First-principles data

Calculations on bis(hexafluoroacetylacetonato)copper adsorbed on a full inhibitor layer of aniline (bound by aniline → C6H6N* + ½ H2; 1.9 per nm²), less one molecule per cell, on bare Ru(0001) (1.57 nm² cell) with optB88-vdW//r2SCAN+rVV10 (remark: not checked against measurements) yield a molecular adsorption energy, E(surface + molecule) − E(surface) − E(molecule) of -3.46 eV.

Calculations on MoCl5 adsorbed on a full inhibitor layer of phenylphosphonic acid (bound by PhPO3H2 → PC6H6O3* + ½ H2; 2.0 per nm²) on bare Mo(110) slab (A = 1.54 nm² per cell) with rev-vdW-DF2//r2SCAN+rVV10 (remark: not checked against measurements; the adsorbed precursor is ionized, so this holds only at about one per cell) yield a molecular adsorption energy, E(surface + molecule) − E(surface) − E(molecule) of -2.30 eV.

With HSE06-D3(BJ)//r2SCAN+rVV10, we obtain for H2O adsorbed on a full inhibitor layer of benzotriazole (bound by benzotriazole + OH* → C6H4N3* + H2O; 4.2 per nm²) on a-HfO$_{2}$ slab with 6.7 surface OH per nm² (A = 1.19 nm² per cell) (remark: r2SCAN+rVV10 missed its lab check on layers' densities and losses; one patch of a glass that a learned potential made) a molecular adsorption energy, E(surface + molecule) − E(surface) − E(molecule) of -0.96 eV.

With r2SCAN+rVV10, we obtain for H2 adsorbed on a full inhibitor layer of aniline (bound by aniline → C6H6N* + ½ H2; 2.7 per nm²) on bare W(110) (1.48 nm² cell) (remark: this method missed its lab check on layers' densities and losses) a molecular adsorption energy, E(surface + molecule) − E(surface) − E(molecule) of -0.07 eV.